Relaxed structures from a DFT study of HI adsorbed on Al-terminated θ-CuAl2(001) precovered with 6.8 I per nm²

They can include metastable forms and reference structures, such as a clean host or a free molecule. Learned potentials proposed many of the starting structures, and made any amorphous part.

A slab (Al64Cu24HI11), relaxed in rev-vdW-DF2 with the first 48 atoms held:
100
Lattice="12.0884 0 0 0 12.0884 0 0 0 25" pbc="T T F"
Al 3.979 0.957 6
Al 10.023 0.957 6
Al 0.957 2.065 6
Al 7.001 2.065 6
Al 5.088 3.979 6
Al 11.132 3.979 6
Al 2.065 5.088 6
Al 8.11 5.088 6
Al 3.979 7.001 6
Al 10.023 7.001 6
Al 0.957 8.11 6
Al 7.001 8.11 6
Al 5.088 10.023 6
Al 11.132 10.023 6
Al 2.065 11.132 6
Al 8.11 11.132 6
Cu 0 0 7.218
Cu 6.044 0 7.218
Cu 3.022 3.022 7.218
Cu 9.066 3.022 7.218
Cu 0 6.044 7.218
Cu 6.044 6.044 7.218
Cu 3.022 9.066 7.218
Cu 9.066 9.066 7.218
Al 2.065 0.957 8.435
Al 8.11 0.957 8.435
Al 5.088 2.065 8.435
Al 11.132 2.065 8.435
Al 0.957 3.979 8.435
Al 7.001 3.979 8.435
Al 3.979 5.088 8.435
Al 10.023 5.088 8.435
Al 2.065 7.001 8.435
Al 8.11 7.001 8.435
Al 5.088 8.11 8.435
Al 11.132 8.11 8.435
Al 0.957 10.023 8.435
Al 7.001 10.023 8.435
Al 3.979 11.132 8.435
Al 10.023 11.132 8.435
Cu 0 0 9.653
Cu 6.044 0 9.653
Cu 3.022 3.022 9.653
Cu 9.066 3.022 9.653
Cu 0 6.044 9.653
Cu 6.044 6.044 9.653
Cu 3.022 9.066 9.653
Cu 9.066 9.066 9.653
Al 8.148 5.13 10.693
Al 0.907 8.15 10.709
Al 8.179 11.223 10.726
Al 3.932 0.951 10.796
Al 0.935 2.079 10.803
Al 5.159 3.92 10.78
Al 3.903 6.94 10.77
Al 2.043 11.123 10.832
Al 10.078 0.981 10.916
Al 11.108 3.99 10.854
Al 2.036 5.08 10.893
Al 10.022 6.996 10.868
Al 6.999 8.133 10.865
Al 11.1 10.012 10.939
Al 5.094 10.062 10.881
Al 7.061 2.072 10.956
Cu 6 0.123 12.144
Cu 3.022 3.032 12.12
Cu 6.074 6.073 12.092
Cu 12.058 6.058 12.099
Cu 9.04 9.015 12.124
Cu 2.978 9.064 12.066
Cu 9.145 2.943 12.244
Cu -0.001 12.02 12.196
Al 5.012 8.078 12.985
Al 0.76 3.829 13.062
Al 7.183 10.267 13.105
Al 3.869 11.167 13.125
Al 7.507 4.417 13.215
Al 4.159 4.944 13.15
Al 1.923 1.048 13.316
Al 1.594 7.456 13.268
Al 11.079 8.186 13.334
Al 9.993 11.087 13.327
Al 8.073 0.889 13.429
Al 10.137 5.121 13.399
Al 8.072 7.072 13.421
Al 1.127 10.148 13.447
Al 4.644 1.758 13.518
Al 11.058 1.837 13.519
I 5.879 3.718 15.187
I 2.919 6.21 15.247
I 5.397 9.701 15.161
I 10.184 9.63 15.617
I 2.895 1.704 15.801
I 11.139 5.343 15.813
I 7.404 0.593 15.976
I 7.527 6.933 15.996
I 1.789 10.097 15.987
I 11.107 1.411 16.074
H 9.341 2.954 17.669
I 8.4 3.636 18.827

A slab (Al64Cu24HI11), relaxed in rev-vdW-DF2 with the first 48 atoms held:
100
Lattice="12.0884 0 0 0 12.0884 0 0 0 25" pbc="T T F"
Al 3.979 0.957 6
Al 10.023 0.957 6
Al 0.957 2.065 6
Al 7.001 2.065 6
Al 5.088 3.979 6
Al 11.132 3.979 6
Al 2.065 5.088 6
Al 8.11 5.088 6
Al 3.979 7.001 6
Al 10.023 7.001 6
Al 0.957 8.11 6
Al 7.001 8.11 6
Al 5.088 10.023 6
Al 11.132 10.023 6
Al 2.065 11.132 6
Al 8.11 11.132 6
Cu 0 0 7.218
Cu 6.044 0 7.218
Cu 3.022 3.022 7.218
Cu 9.066 3.022 7.218
Cu 0 6.044 7.218
Cu 6.044 6.044 7.218
Cu 3.022 9.066 7.218
Cu 9.066 9.066 7.218
Al 2.065 0.957 8.435
Al 8.11 0.957 8.435
Al 5.088 2.065 8.435
Al 11.132 2.065 8.435
Al 0.957 3.979 8.435
Al 7.001 3.979 8.435
Al 3.979 5.088 8.435
Al 10.023 5.088 8.435
Al 2.065 7.001 8.435
Al 8.11 7.001 8.435
Al 5.088 8.11 8.435
Al 11.132 8.11 8.435
Al 0.957 10.023 8.435
Al 7.001 10.023 8.435
Al 3.979 11.132 8.435
Al 10.023 11.132 8.435
Cu 0 0 9.653
Cu 6.044 0 9.653
Cu 3.022 3.022 9.653
Cu 9.066 3.022 9.653
Cu 0 6.044 9.653
Cu 6.044 6.044 9.653
Cu 3.022 9.066 9.653
Cu 9.066 9.066 9.653
Al 8.146 5.129 10.69
Al 0.907 8.15 10.707
Al 8.179 11.222 10.722
Al 3.932 0.95 10.799
Al 0.934 2.077 10.805
Al 5.162 3.917 10.781
Al 3.905 6.942 10.776
Al 2.044 11.121 10.83
Al 10.079 0.977 10.92
Al 11.107 3.988 10.854
Al 2.035 5.081 10.891
Al 10.018 6.996 10.864
Al 7 8.134 10.862
Al 11.099 10.01 10.94
Al 5.095 10.065 10.882
Al 7.066 2.071 10.957
Cu 6.002 0.128 12.146
Cu 3.021 3.029 12.117
Cu 6.076 6.076 12.091
Cu 12.049 6.055 12.099
Cu 9.041 9.014 12.124
Cu 2.984 9.062 12.068
Cu 9.148 2.938 12.246
Cu 0.002 12.012 12.193
Al 5.025 8.088 12.991
Al 0.766 3.831 13.059
Al 4.136 4.964 13.127
Al 7.188 10.274 13.104
Al 3.874 11.165 13.127
Al 7.515 4.419 13.21
Al 1.928 1.039 13.316
Al 1.592 7.45 13.258
Al 11.078 8.183 13.332
Al 9.991 11.089 13.335
Al 10.146 5.112 13.417
Al 8.075 7.071 13.425
Al 1.133 10.139 13.444
Al 8.069 0.895 13.451
Al 4.651 1.767 13.517
Al 11.07 1.834 13.511
I 5.871 3.745 15.173
I 2.895 6.204 15.237
I 5.408 9.733 15.169
I 10.183 9.611 15.616
I 2.922 1.698 15.797
I 11.102 5.304 15.845
I 7.426 0.646 16.009
I 11.136 1.373 16.04
I 7.501 6.951 15.996
I 1.774 10.121 16.012
H 3.205 8.687 17.793
I 4.181 7.913 18.863

A slab (Al64Cu24HI11), relaxed in rev-vdW-DF2 with the first 48 atoms held:
100
Lattice="12.0884 0 0 0 12.0884 0 0 0 25" pbc="T T F"
Al 3.979 0.957 6
Al 10.023 0.957 6
Al 0.957 2.065 6
Al 7.001 2.065 6
Al 5.088 3.979 6
Al 11.132 3.979 6
Al 2.065 5.088 6
Al 8.11 5.088 6
Al 3.979 7.001 6
Al 10.023 7.001 6
Al 0.957 8.11 6
Al 7.001 8.11 6
Al 5.088 10.023 6
Al 11.132 10.023 6
Al 2.065 11.132 6
Al 8.11 11.132 6
Cu 0 0 7.218
Cu 6.044 0 7.218
Cu 3.022 3.022 7.218
Cu 9.066 3.022 7.218
Cu 0 6.044 7.218
Cu 6.044 6.044 7.218
Cu 3.022 9.066 7.218
Cu 9.066 9.066 7.218
Al 2.065 0.957 8.435
Al 8.11 0.957 8.435
Al 5.088 2.065 8.435
Al 11.132 2.065 8.435
Al 0.957 3.979 8.435
Al 7.001 3.979 8.435
Al 3.979 5.088 8.435
Al 10.023 5.088 8.435
Al 2.065 7.001 8.435
Al 8.11 7.001 8.435
Al 5.088 8.11 8.435
Al 11.132 8.11 8.435
Al 0.957 10.023 8.435
Al 7.001 10.023 8.435
Al 3.979 11.132 8.435
Al 10.023 11.132 8.435
Cu 0 0 9.653
Cu 6.044 0 9.653
Cu 3.022 3.022 9.653
Cu 9.066 3.022 9.653
Cu 0 6.044 9.653
Cu 6.044 6.044 9.653
Cu 3.022 9.066 9.653
Cu 9.066 9.066 9.653
Al 8.148 5.132 10.686
Al 0.91 8.146 10.713
Al 8.179 11.221 10.731
Al 3.927 0.945 10.803
Al 0.932 2.08 10.801
Al 5.161 3.919 10.784
Al 3.908 6.944 10.778
Al 2.042 11.117 10.824
Al 10.078 0.981 10.917
Al 11.109 3.992 10.851
Al 2.037 5.082 10.888
Al 10.021 6.998 10.87
Al 7.003 8.13 10.858
Al 11.103 10.01 10.936
Al 5.102 10.057 10.871
Al 7.067 2.076 10.956
Cu 6.011 0.127 12.145
Cu 3.024 3.031 12.118
Cu 6.066 6.081 12.09
Cu 12.056 6.063 12.102
Cu 9.04 9.017 12.126
Cu 2.983 9.057 12.067
Cu 9.15 2.948 12.245
Cu 0.001 12.017 12.192
Al 5.034 8.105 12.991
Al 0.768 3.833 13.054
Al 4.137 4.963 13.137
Al 7.185 10.271 13.115
Al 3.89 11.156 13.107
Al 7.512 4.432 13.203
Al 1.95 1.024 13.284
Al 1.587 7.469 13.282
Al 11.079 8.203 13.336
Al 9.989 11.098 13.317
Al 8.077 0.908 13.446
Al 10.134 5.128 13.396
Al 8.05 7.087 13.43
Al 4.701 1.8 13.483
Al 11.078 1.842 13.52
Al 1.159 10.17 13.463
I 5.892 3.76 15.184
I 2.872 6.166 15.245
I 5.381 9.781 15.182
I 10.169 9.655 15.614
I 3.062 1.551 15.757
I 11.047 5.376 15.827
I 7.493 0.678 16.014
I 7.47 6.995 16.005
I 1.771 10.025 16.013
I 11.225 1.419 16.075
H 0.632 3.124 17.709
I 1.518 3.916 18.846

A slab (Al64Cu24HI11), relaxed in rev-vdW-DF2 with the first 48 atoms held:
100
Lattice="12.0884 0 0 0 12.0884 0 0 0 25" pbc="T T F"
Al 3.979 0.957 6
Al 10.023 0.957 6
Al 0.957 2.065 6
Al 7.001 2.065 6
Al 5.088 3.979 6
Al 11.132 3.979 6
Al 2.065 5.088 6
Al 8.11 5.088 6
Al 3.979 7.001 6
Al 10.023 7.001 6
Al 0.957 8.11 6
Al 7.001 8.11 6
Al 5.088 10.023 6
Al 11.132 10.023 6
Al 2.065 11.132 6
Al 8.11 11.132 6
Cu 0 0 7.218
Cu 6.044 0 7.218
Cu 3.022 3.022 7.218
Cu 9.066 3.022 7.218
Cu 0 6.044 7.218
Cu 6.044 6.044 7.218
Cu 3.022 9.066 7.218
Cu 9.066 9.066 7.218
Al 2.065 0.957 8.435
Al 8.11 0.957 8.435
Al 5.088 2.065 8.435
Al 11.132 2.065 8.435
Al 0.957 3.979 8.435
Al 7.001 3.979 8.435
Al 3.979 5.088 8.435
Al 10.023 5.088 8.435
Al 2.065 7.001 8.435
Al 8.11 7.001 8.435
Al 5.088 8.11 8.435
Al 11.132 8.11 8.435
Al 0.957 10.023 8.435
Al 7.001 10.023 8.435
Al 3.979 11.132 8.435
Al 10.023 11.132 8.435
Cu 0 0 9.653
Cu 6.044 0 9.653
Cu 3.022 3.022 9.653
Cu 9.066 3.022 9.653
Cu 0 6.044 9.653
Cu 6.044 6.044 9.653
Cu 3.022 9.066 9.653
Cu 9.066 9.066 9.653
Al 0.919 2.113 10.711
Al 9.935 6.932 10.723
Al 3.934 6.962 10.688
Al 10.033 0.979 10.828
Al 6.987 2.088 10.803
Al 5.148 9.949 10.783
Al 2.125 11.206 10.775
Al 8.116 11.179 10.798
Al 3.986 0.987 10.892
Al 5.077 4.002 10.856
Al 11.146 4.01 10.938
Al 8.089 5.033 10.917
Al 2.069 5.089 10.865
Al 0.932 8.111 10.861
Al 11.09 10.015 10.88
Al 6.995 8.045 10.956
Cu 0.003 0.042 12.067
Cu 6.037 0 12.118
Cu 3.008 3.056 12.103
Cu 0.053 6.073 12.123
Cu 2.986 9.036 12.095
Cu 8.938 9.109 12.147
Cu 9.14 3.021 12.188
Cu 6.128 5.962 12.243
Al 0.97 10.086 12.984
Al 5.234 2.257 13.062
Al 10.873 7.915 13.111
Al 4.104 10.973 13.133
Al 9.986 11.241 13.118
Al 4.652 7.602 13.203
Al 8.019 1.101 13.316
Al 1.601 1.435 13.275
Al 0.875 4.035 13.328
Al 10.06 5.12 13.324
Al 3.956 4.971 13.406
Al 2.002 7.029 13.426
Al 8.167 7.043 13.45
Al 10.996 1.885 13.454
Al 7.232 4.042 13.511
Al 7.298 10.458 13.514
I 2.864 0.123 15.246
I 5.325 9.232 15.177
I 11.424 9.699 15.168
I 11.521 4.916 15.604
I 7.397 0.083 15.797
I 3.787 4 15.826
I 11.083 1.231 15.994
I 7.7 3.962 16.037
I 2.122 7.601 16.033
I 8.42 7.674 16.01
H 1.745 5.757 18.057
I 1.334 4.755 19.29
